Within HSE06, Cs4RbAuO2Se (P4/mmm) is found to have a calculated band gap of 2.30 eV.